Computed values

Pt4Cu3AgBi8 (P-3m1)
functional: optB88-vdW
remark: doubtful: it includes the strain energy of another functional's geometry
mixing enthalpy with respect to P3̄m1 PtAgBi₂ and P3̄m1 PtCuBi₂: 10.37 meV/atom